According to r²SCAN+rVV10, rutile TiO2 with 1 Mg for Ti and 1 O vacancy in 8 formula units (lowest arrangement found, (001) film at -2% biaxial strain, space group Cm) (remark: not checked against measurements) has a share of O in the valence band edge of 0.98, a share of Ti in the conduction band edge of 0.93 and a share of O in the conduction band edge of 0.07.
According to transition-state theory on rev-vdW-DF2//r²SCAN+rVV10, the reaction [C4H7O2]* + HfCp(NMe2)3 → NMe2* + [C4H7O2]Hf(C5H5)(NMe2)2* (HfCp(NMe2)3 = (cyclopentadienyl)tris(dimethylamido)hafnium) at a full inhibitor layer of butanoic acid (bound by nPrCOOH + OH* → C4H7O2* + H2O; 5.0 per nm²), less one molecule per cell, on amorphous HfO2 with 6.7×10¹⁴ OH/cm² (1.19 nm² cell, gas at 10 Pa) (remark: not checked against measurements; from a constrained structure, not a true saddle; one patch of a glass that a learned potential made; the final products' energy is unknown; with estimated vibrations) has a log10 of the net rate per site in s⁻¹, ignoring competing reactions (150 °C) of -48.0, a log10 of the net rate per site in s⁻¹, ignoring competing reactions (250 °C) of -39.7 and a log10 of the net rate per site in s⁻¹, ignoring competing reactions (350 °C) of -34.1.
At the DFT-HSE06 level, interstitial hydrogen near the interface between SiO2 and Si(110) (2.2 Å into the Si from interface 1, bonded to 2 Si at charge +1, bonded to 1 Si at charge -1) (remark: one site in one model; this method missed its lab check; includes rebonding) shows a mass-weighted displacement ΔQ between the charge states (+1/-1) of 4.2 amu^½ Å.
According to harmonic transition-state theory on r²SCAN+rVV10//rev-vdW-DF2, isomerization of the cyclic adsorbate cyclo[CH(O)CHCHCHCH]* to ring-opened CHCHCHCHCHO* on Rh(111) (remark: the same calculation in rev-vdW-DF2 missed its lab check on barriers; the slab's lower magnetic state isn't used) has a log10 of the forward rate constant in s⁻¹ (200 °C) of 6.4, a log10 of the forward rate constant in s⁻¹ (300 °C) of 7.6, a log10 of the forward rate constant in s⁻¹ (400 °C) of 8.4 and a log10 of the backward rate constant in s⁻¹ (300 °C) of 2.4.
According to ωB97M-V//r²SCAN+rVV10, the reaction Ga(acac)2* + F* + Sn(acac)2(g) → Ga(acac)3* + SnF(acac)(g) at the added Ga atom (originally bonded to 6 F) on GaF3(01-12) with a single GaF3 unit added (2.01 nm² cell) (remark: not checked against measurements; a state may be metastable; crowded by its periodic images) has a reaction energy of the ligand's uptake of 0.18 eV.
According to RPBE on rescaled rev-vdW-DF2 geometries, H in place of one Al atom 5.3 Å below the Al-terminated Al3Ta(110) surface (H sits at the side of the vacancy, whose formation is included) (remark: the same calculation in rev-vdW-DF2 missed its lab check on pure metals) has a substitution energy (H taken from gaseous ½ H2, Al returned to solid Al) of 2.36 eV.
At the DFT-r2SCAN level, wurtzite AlN with Zn on 8.33% of the cation sites and Hf on 8.33% of the cation sites ((0001) film at +3% biaxial strain, one quasi-random Al40Zn4Hf4N48 cell) (remark: not checked against measurements) shows a static permittivity perpendicular to c (at fixed strain) of 9.20 and a static permittivity along c (at fixed strain) of 12.35.
At the transition-state theory on PBEsol with r²SCAN+rVV10's prefactor level, a single adsorbed Al atom on Al(111) surface-alloyed with Ta to 25% of the top layer (remark: not checked against measurements; the added element's arrangement is assumed; the prefactor is assumed, and may be tenfold off) shows a rate per path of exchange with a surface atom (25 °C) of 44000 s⁻¹, a rate per path of exchange with a surface atom (100 °C) of 1.5e+06 s⁻¹, a rate per path of exchange with a surface atom (250 °C) of 8.4e+07 s⁻¹ and a rate per path of exchange with a surface atom (400 °C) of 7.9e+08 s⁻¹.
According to r²SCAN+rVV10//rev-vdW-DF2, N2H4* + O* → NH2NH* + OH* on the Mo/N-terminated β-Mo2N(001) surface (remark: the same calculation in rev-vdW-DF2 missed its lab check; a lower minimum lies just before the saddle; the top lies below the separated reactants or products) has an activation barrier from the separately adsorbed reactants of -0.23 eV.
At the PBEsol + defect scattering theory level, W_i in cobalt disilicide (CoSi2) in #225 (remark: not checked against measurements) shows a residual resistivity in the dilute limit of 13.5 μΩ cm per at.%.
According to HSE06-D3(BJ)//r²SCAN+rVV10, the etch step (*Si)2(*SiH)SiH + H2O2(g) → (*Si)2SiH(OH) + *SiH(OH) (H2O2 breaking the Si-Si dimer bond) on Si(100)-(2×1) passivated with one H per dimer atom (two per dimer) (1.18 nm² cell) (remark: not checked against measurements; other bonds change too) has a reaction energy (from the separated reactants to the product) of -4.88 eV.
At the ωB97M-V/C-PCM//B3LYP-D4 level, the aqueous cleavage of the Si-O bond of Si(OH)3-OH by HF with H3PO4 (3 further explicit waters, etchant at 1 mol/L, its parts already together, associative path) (remark: this method missed its lab check; the change with temperature is unreliable) shows a log10 of the Eyring rate per bond in s⁻¹ (80 °C, 1 mol/L of preassociated etchant) of 1.5 and a log10 of the Eyring rate per bond in s⁻¹ (160 °C, 1 mol/L of preassociated etchant) of 1.7.
According to r²SCAN+rVV10, one N2 molecule in trigonally bonded (sp²) a-BN (at one cell's bottleneck, in a ring of 9 B and 9 N atoms, centred 2.13 Å from the nearest atom of the undisturbed glass, closest contact N to N 2.48 Å, at the transition state) (remark: the glass is a bond-switching model; for the intact gas, which may also react with the glass) has a harmonic wavenumber of the guest with the glass held still (highest mode) of 2490 cm-1, a harmonic wavenumber of the guest with the glass held still (2nd highest mode) of 320 cm-1, a harmonic wavenumber of the guest with the glass held still (3rd highest mode) of 250 cm-1, a harmonic wavenumber of the guest with the glass held still (4th highest mode) of 160 cm-1 and a harmonic wavenumber of the guest with the glass held still (5th highest mode) of 120 cm-1.
At the r²SCAN-D4//ωB97X-D3(BJ) level, the gas-phase dissociative electron attachment e⁻ + RuCpH(CO) → RuCp(CO)⁻ + H (remark: not checked against measurements) shows a thermochemical threshold energy at 0 K of 1.65 eV.
At the r²SCAN with HSE06 band edges level, Zn_i in cuprite copper(I) oxide (remark: a lower state may be missing; spin-orbit coupling matters here, and is left out) shows a transition level above valence band (+1/0) of 1.04 eV and a transition level below conduction band (+1/0) of 1.00 eV.
At the transition-state theory on ωB97M(2)//PBE0-D3(BJ) level, the gas-phase reaction SeH(NHMe) → Se + MeNH2 (remark: not checked against measurements; the products need a change of spin) shows a log10 of the high-pressure rate constant in s⁻¹ (200 °C) of -3.5, a log10 of the high-pressure rate constant in s⁻¹ (300 °C) of -0.5 and a log10 of the high-pressure rate constant in s⁻¹ (400 °C) of 1.5.
At the scalar-relativistic Hartree-Fock level, the He–Sb pair (neutral atoms, isolated) (lowest electronic state found, relative to the separate atoms) (remark: not checked against measurements) shows an interaction energy (1.4 Å apart) of 5.895 eV, an interaction energy (1.5 Å apart) of 4.578 eV, an interaction energy (1.6 Å apart) of 3.732 eV, an interaction energy (1.8 Å apart) of 2.752 eV, an interaction energy (2 Å apart) of 1.662 eV and an interaction energy (2.2 Å apart) of 0.993 eV.
At the rev-vdW-DF2//r²SCAN+rVV10 level, the etch step *Zr + *OH + HF(g) + NH3(g) → *Zr-F + H2O(g) + NH3(g) (HF turning OH into H2O, with NH3 as the proton's relay) on ZrO2(-111) in the monoclinic phase, hydroxylated with 4.5 bridge-site OH per nm² (1.33 nm² cell) (remark: not checked against measurements) shows a co-adsorption energy of both molecules before reaction (negative if bound) of -1.79 eV, a reaction energy (from the separated reactants to the separated products) of -0.51 eV, a reaction energy (from the separated reactants to the adsorbed products, before desorption) of -2.19 eV and a desorption energy of both gaseous products of 1.68 eV.
According to r²SCAN+rVV10, the 16-cation-layer rutile (P42/mnm) TiO2(001) slab in vacuum (bare) (remark: not checked against measurements) has a mean bond length in cation layer 7 (counted from the surface, mean of both faces) of 1.946 Å and a mean bond length in cation layer 8 (counted from the surface, mean of both faces) of 1.948 Å.
According to DFT-r2SCAN, interstitial H next to interstitial N in wurtzite AlN in P63mc (charge -2, atom: N with 1 N at 1.55 Å and 3 Al at 1.79 to 1.89 Å, part of the defect) has a Bader charge of N (ground state) of -1.61 e and a change in the Bader charge of N (from the perfect crystal) of 0.79 e.
At the HSE06 on r²SCAN geometries level, an O atom (neighbours Zn at 1.94 Å (which has 3 O), Zn at 1.94 Å (4 O), Zn at 2.01 Å (5 O), Zn at 2.18 Å (5 O); 2.71 Å from the defect) at an O vacancy holding two H (charge +1; as two H on metals; the missing O was bonded to 1 In and 3 Zn; nearest metals Zn at 1.9 Å, Zn at 2.1 Å, Zn at 2.2 Å, In at 2.4 Å and Zn at 3.0 Å) in a-InZnO (In:Zn = 1:3) (remark: a learned potential made the glass; the structure isn't a minimum in HSE06; this form is never the stable one in HSE06) shows a net s spin on the atom (in its PAW sphere) of 0.001 electrons and a net p spin on the atom (in its PAW sphere) of 0.076 electrons.
According to rev-vdW-DF2, the reaction AlH2(N(CH3)3)* → AlH2* + N(CH3)3* on Ru(0001) (remark: this method missed its lab check) has an activation barrier from the adsorbed reactant of 1.34 eV.
According to rev-vdW-DF2, WCl5 adsorbed on Si-terminated tetragonal WSi2(112) (remark: this method missed its lab check) has an adsorption energy (negative if bound) of -2.90 eV and a formation energy (against W(s), HCl(g) and H2(g)) of -3.60 eV.
According to PBEsol at r²SCAN's lattice, C on O's site next to N on O's site in beta-Ga2O3 in C2/m (charge -1, at a 3-fold site of O, C1 but nearly Cs symmetry) has a bond length C-N (at the defect) of 1.542 Å.
According to DFT-r2SCAN, interstitial N in a TaN(001)/a-Al2O3/TaN(001) stack with an excess of 4.8 O per nm² (in the electrode's outer plane at interface 1, 8.0×10¹³ per cm²) (remark: one site in one model; another form of the defect shifts it differently; only its sign was checked against measurements) has a shift of the electron barrier (positive if the effective work function rises) of 0.17 eV.
According to DFT-r2SCAN, B_i in zinc-blende Ge0.5Si0.5 (remark: the guest may have taken a host atom's site; this charge state isn't settled) has a distance from the B atom to its nearest neighbour, Si (charge +1) of 2.06 Å.
According to scalar-relativistic r²SCAN, the Zr–Rh pair (neutral atoms, isolated) (lowest electronic state found, head-on collision, by centre-of-mass energy) (remark: not checked against measurements) has a distance of closest approach (at 1000 eV) of 0.675 Å and a distance of closest approach (at 3000 eV) of 0.478 Å.
At the transition-state theory on r²SCAN+rVV10 level, bis(dimethylamino)dimethylsilane adsorbed on amorphous WO3 with 4.1 OH/nm² (model of the native oxide on W) (1.46 nm² cell) (remark: not checked against measurements; one patch of a glass that a learned potential made) shows a Arrhenius activation energy of molecular desorption (250 °C) of 1.10 eV, a log10 of the prefactor of molecular desorption in s⁻¹ (250 °C) of 21.2, a log10 of the rate constant of molecular desorption in s⁻¹ (150 °C) of 8.1, a log10 of the rate constant of molecular desorption in s⁻¹ (250 °C) of 10.6 and a log10 of the rate constant of molecular desorption in s⁻¹ (350 °C) of 12.3.
According to PBE0-D3(BJ)/SMD//B3LYP-D4, the aqueous cleavage of the Ge-O bond of Ge(OH)3-OGe(OH)3 (a cluster model of GeO2) by NH2OH (by its O) (3 further explicit waters, etchant at 1 mol/L, associative path) (remark: this method missed its lab check) has a Gibbs energy of the reactant complex relative to the separated reactants (25 °C) of 4.4 kJ/mol, a Gibbs energy of the first transition state relative to the separated reactants (Ge-O forms, 25 °C) of 26.4 kJ/mol, a Gibbs energy of the first intermediate relative to the separated reactants (adduct, 25 °C) of 7.9 kJ/mol, a Gibbs energy of the second transition state relative to the separated reactants (H transfer, 25 °C) of 49.3 kJ/mol, a Gibbs energy of the second intermediate relative to the separated reactants (adduct, 25 °C) of 44.4 kJ/mol and a Gibbs energy of the third transition state relative to the separated reactants (Ge-O breaks, 25 °C) of 53.3 kJ/mol.
According to HSE06 + Boltzmann transport with a constant mean free path, BaHg2Tl2 in #136 (r2SCAN structure) (remark: the same calculation in r2SCAN missed its lab check; the mean Hall coefficient's sign depends on the scattering that is assumed) has an apparent carrier density from the size of the mean Hall coefficient at 295 K of 6.43 ×10²² cm⁻³ and a Hall mobility at 295 K per nm of mean free path of 0.301 cm²/(V s).
At the DFT-r2SCAN level, 3.12 cat.% Al + 3.12 cat.% Y co-doped tetragonal ZrO2 (P42/nmc) with compensating O vacancies on 1.56% of O sites (stress-free, one quasi-random Zr30AlYO63 cell) (remark: the same calculation in r2SCAN+rVV10 missed its lab check) shows a mean static permittivity (at fixed strain) of 47.9, a lowest principal static permittivity (at fixed strain) of 19.6, a middle principal static permittivity (at fixed strain) of 58.5 and a highest principal static permittivity (at fixed strain) of 65.6.
According to DFT-r2SCAN, an interstitial O2 molecule in amorphous In-Ga-Zn oxide (In:Ga:Zn = 3:1:1) (at a site beside a void where it rests at charge 0 as a triplet O2 molecule, with O bonded to no metal, and O bonded to no metal, Fermi level at the conduction band minimum, against O2 gas) (remark: a learned potential made the glass; not checked against measurements, and a related check on crystals missed; without dispersion; one site in one model) has a formation energy (charge 0) of 0.51 eV, a formation energy (charge -1) of 0.72 eV and a formation energy (charge -2) of 0.67 eV.